{"formula": "pentatungsten trisilicide (W₅Si₃)", "sg": "I4/mcm, tetragonal", "case": "jump of one host Si atom into a neighboring Si vacancy, 3.79 Å hop from Si 4a to Si 8h, jump vector (0.33, -0.17, -0.25) in fractional coordinates", "xc": "DFT-PBEsol", "remark": "not checked against measurements", "energy barrier Eb [eV]": 4.94, "backward hop barrier [eV]": 5.71}
{"formula": "dipolar dissociation (DD) channel e⁻ + IrO₂F → O⁻ + [IrOF]⁺ + e⁻ (gas phase)", "xc": "CCSD(T)//ωB97X-D3(BJ)", "remark": "not checked against measurements; some of this molecule's thresholds have a large triples correction", "reaction threshold energy from thermochemistry at 0 K [eV]": 13.58}
{"formula": "gas-phase dissociative ionization e⁻ + HfF4(SMe2) → HfF4⁺ + Me2S + 2 e⁻", "xc": "PBE0-D3(BJ)//ωB97X-D3(BJ)", "remark": "not checked against measurements", "reaction threshold energy from thermochemistry at 0 K [eV]": 14.62}
{"formula": "gaseous MgCl", "xc": "ωB97M-V//PBE0-D3(BJ)", "multiplicity (2S + 1) of the ground state": 2}
{"formula": "CHCHCHCHC* + O* -> CCHCHCHC* + OH* on Co (0001)", "xc": "RPBE//rev-vdW-DF2", "remark": "not checked against measurements", "reaction energy at infinite separation of the adsorbed species [eV]": -0.36}
{"formula": "clean TiN(100)", "case": "pinacolborane adsorbed, 1.16 nm² supercell, gas pressure 10 Pa", "xc": "transition-state theory on optB88-vdW//r²SCAN+rVV10", "remark": "not checked against measurements", "log₁₀ of the equilibrium fractional surface coverage of the undissociated molecule at 250 °C, reactions excluded": -0.1}
{"formula": "MgCd", "sg": "Pmma, orthorhombic", "case": "crystal structure from r2SCAN, cell edges b, a, c in order of increasing length", "xc": "r²SCAN+SOC", "areal ballistic conductance for transport normal to the (001) plane [×10¹⁵ S/m²]": 0.516, "areal ballistic conductance for transport normal to the (100) plane [×10¹⁵ S/m²]": 0.544, "areal ballistic conductance for transport normal to the (010) plane [×10¹⁵ S/m²]": 0.621, "areal ballistic conductance for transport normal to the (110) plane [×10¹⁵ S/m²]": 0.618, "areal ballistic conductance for transport normal to the (101) plane [×10¹⁵ S/m²]": 0.531, "areal ballistic conductance for transport normal to the (011) plane [×10¹⁵ S/m²]": 0.587}
{"formula": "trigonal lithium metaniobate", "case": "molybdenum interstitial defect", "xc": "r²SCAN with HSE06 band edges", "remark": "a lower state may be missing; less sure for a partly filled d or f shell; an unsure finite-size correction; the host's gap is unsure; the guest may have taken a host atom's site", "trap level Et − Ev (+4/+3) [eV]": 3.17, "trap depth Ec − Et (+4/+3) [eV]": 1.86}
{"formula": "bare Mo(110) versus hydroxylated monoclinic ZrO2(-111), with 4.5 bridging OH per nm²", "case": "initial uptake of MoO2Cl2 after the inhibitor pyridine (100 Pa; a full layer wherever it stays), precursor at 10 Pa", "xc": "transition-state theory on rev-vdW-DF2//r²SCAN+rVV10 (no better than guessing on published processes)", "remark": "this method missed its lab check on sticking probabilities; first steps on ideal surfaces, not a film's selectivity; this approach missed its lab check on selectivity; uptake on Mo(110) is rough; uptake on ZrO2 may be too high", "log10 of the ratio of the uptake rate on Mo(110) to that on ZrO₂ at 250 °C": -2.4, "log10 of the ratio of the uptake rate on Mo(110) to that on ZrO₂ at 400 °C": -2.9, "log10 of the ratio of the uptake rate on Mo(110) to that on ZrO₂ at 550 °C": -3.2}
{"formula": "a-BN (sp²)", "case": "one HF molecule, bottleneck geometry for a single cell: centre to nearest atom of the empty glass 1.84 Å, shortest guest–glass separation H···N 1.88 Å", "xc": "r²SCAN on r²SCAN+rVV10 geometries", "remark": "not checked against measurements; the glass is a bond-switching model; for the intact gas, which may also react with the glass; the gas reacts beyond the saddle", "percolation barrier for permeation through the glass, measured from the free gas [eV]": 2.47, "activation energy for diffusion, from the most stable site to the top of the easiest path through the glass [eV]": 2.91}
{"formula": "SiH₂OC(CH₃)(CHC(CH₃)(O))* → acac* + SiH₂* on the Si-terminated IrSi(011) surface (b < a < c)", "case": "acac: acetylacetonate", "xc": "RPBE//rev-vdW-DF2", "remark": "the saddle is mainly another motion than the bond's breaking", "forward barrier Ea,fwd, referenced to the adsorbed reactant [eV]": 1.03}
{"formula": "the gas-phase dissociative electron attachment e⁻ + SiCl3(OSiH3) → SiCl3 + SiH3O⁻", "xc": "PBE0-D3(BJ)//ωB97X-D3(BJ)", "remark": "not checked against measurements", "reaction threshold energy from thermochemistry at 0 K [eV]": 2.44}
{"formula": "adlayer of acac on the Al/Co-terminated CoAl(110) surface", "case": "0.91 nm² cell, acac: acetylacetonate", "xc": "rev-vdW-DF2", "remark": "the surface itself rearranges", "work function at an adsorbate density of 3.3 nm⁻² [eV]": 3.04, "mean atoms-in-molecules (Bader) net charge per adsorbate at 3.3 per square nanometre [e]": -1.69}
{"formula": "SiCl₄* on Ni/Si-terminated NiSi(111)", "xc": "r²SCAN+rVV10//rev-vdW-DF2", "remark": "the same calculation in rev-vdW-DF2 missed its lab check on binding energies", "adsorption Gibbs free energy ΔG_ads(T, p) at T = 200 °C and p = 10 Pa, harmonic approximation [eV]": 0.74, "adsorption Gibbs free energy ΔG_ads(T, p) at T = 300 °C and p = 10 Pa, harmonic approximation [eV]": 0.97, "adsorption Gibbs free energy ΔG_ads(T, p) at T = 400 °C and p = 10 Pa, harmonic approximation [eV]": 1.19}
{"formula": "reaction TiF4(g) + 3 SiCl4(g) + 6 H2(g) → TiSi2(s) + SiF4(g) + 12 HCl(g)", "xc": "ωB97M-V with measured sublimation enthalpies and rev-vdW-DF2's formation energy of the solid", "remark": "this method missed its lab check", "enthalpy of reaction at 298 K [eV]": 7.12}
{"formula": "Pt(111) with adsorbed CHCHCCHCHCHC", "xc": "rev-vdW-DF2", "net QTAIM charge on the adsorbate [e]": -0.28, "Δφ on adsorption at 1.29 nm² per adsorbate [eV]": -1.12, "highest-frequency harmonic mode of the adsorbate [cm^-1]": 3079}
{"formula": "indium zinc oxide (amorphous, 1 In per 3 Zn)", "case": "O atom (bonded to 4 Zn; to 5 Zn without the defect; 1.77 Å from the defect) at an O vacancy holding two H (charge +2; as one H on metal and a hydroxyl; the missing O was bonded to 2 In and 2 Zn; nearest metals Zn at 1.8 Å, Zn at 2.3 Å, In at 2.5 Å, In at 2.6 Å and Zn at 2.8 Å)", "xc": "HSE06 on r²SCAN geometries", "remark": "such values missed their lab check; a learned potential made the glass", "C_Q(¹⁷O) [MHz]": -3.38}
{"formula": "alpha-cristobalite SiO₂ (101) surface, single silanol coverage 4.9 /nm²", "case": "reaction O-SiH3* + O3 → O-SiH2(OOOH)* (oxidant's insertion; following O-H* + SiH3(NiPr2) → O-SiH3* + HNiPr2; the grafted Si is bonded to one O of the surface), surface cell area 1.63 nm²", "xc": "HSE06-D3(BJ)//r²SCAN+rVV10", "remark": "not checked against measurements; one determinant describes ozone poorly", "transition-state energy relative to the adsorbed state [eV]": 0.40, "apparent barrier referenced to separated reactants [eV]": 0.18, "Ea,rev [eV]": 4.14, "energetic span of the reaction path (largest rise from any state to a later one) [eV]": 0.40}
{"formula": "bare W(110) surface", "case": "surface W atom (bonded to H and 10 W, and to C and Pt of the adsorbate; 0.1 Å above the adsorbate-free surface's top heavy atom) beside reacted Pt(MeCp)Me3 (split into C8H13Pt (on W) and CH3 (on W)), surface concentration Γ = 0.88 nm⁻²", "xc": "r²SCAN ΔSCF on r²SCAN+rVV10 geometries", "remark": "its lab check passed, but had no case like this; other products may be lower", "W 4f7/2 core-electron binding energy (CEBE) from EF on a scale anchored to one measured line [eV]": 31.35, "W 4f7/2 chemical shift referenced to the substrate's own W 4f7/2 line [eV]": -0.05, "initial-state part of BE(W 4f7/2) − BE(substrate W 4f7/2) [eV]": 0.09, "W 4f7/2 core-level shift from the substrate line (final-state part only) [eV]": -0.14}
{"formula": "WO₂Cl on tetragonal WSi₂(112) with Si termination", "xc": "detailed balance with unit sticking on optB88-vdW//rev-vdW-DF2", "remark": "the same calculation in rev-vdW-DF2 missed its lab check on binding energies", "log10 of the rate constant for desorption in s⁻¹ at 200 °C": -30.5, "log10 of the rate constant for desorption in s⁻¹ at 300 °C": -21.9, "log10 of the rate constant for desorption in s⁻¹ at 400 °C": -15.9}
{"formula": "O_Ru in RuAl(110) (Al/Ru-terminated, site depth 2.1 Å)", "case": "relaxed O position: off-site", "xc": "r²SCAN+rVV10 on rescaled rev-vdW-DF2 geometries", "remark": "the same calculation in rev-vdW-DF2 missed its lab check on pure metals; the slab may have a lower magnetic state", "substitutional formation energy E_f (μ_O from gaseous H₂O minus H₂, μ_Ru from bulk solid Ru) [eV]": 1.83, "E_seg (vs. equivalent site 4.2 Å deep, negative when this site is preferred) [eV]": -0.81}
{"formula": "rearranged fluorinated wurtzite ZnO(101̄0) with surface F, after 3.0 O/nm² are each replaced by 2 F", "case": "reaction O(surface) + F2(g) → 2 F(surface) + 1/2 O2(g), surface unit cell of 1.34 nm²", "xc": "HSE06//r²SCAN+rVV10", "remark": "not checked against measurements; a rebuilt layer, which a real surface needn't reach", "mean ΔE_rxn from zero up to this coverage [eV]": -4.43}
{"formula": "rutile SnO2", "sg": "P42/mnm", "case": "interstitial F, in the lowest form on its migration path", "xc": "DFT-PBEsol", "remark": "not checked against measurements", "charge-state -1 relaxation volume, Fermi level pinned to the valence band edge [Å³]": 1.9, "defect relaxation volume in charge state -1 at EF = E_CBM [Å³]": -6.7}
{"formula": "amorphous WO₃ with 4.1 OH/nm² (model of the native oxide on W)", "case": "reaction [C4H9S]* + MoO2Cl2 → Cl* + [C4H9S]MoO2Cl at a full inhibitor layer of butanethiol (bound by BuSH + OH* → C4H9S* + H2O; 4.1 per nm²), less one molecule per cell,, 1.46 nm² supercell, gas pressure 10 Pa", "xc": "transition-state theory on HSE06-D3(BJ)//r²SCAN+rVV10", "remark": "not checked against measurements; from a constrained structure, not a true saddle; in the adsorbed product the ligand only bridges to the surface; one patch of a glass that a learned potential made; other bonds change too; with estimated vibrations", "log10 kr (reverse reaction, kr in s⁻¹) at 400 °C": 9.9}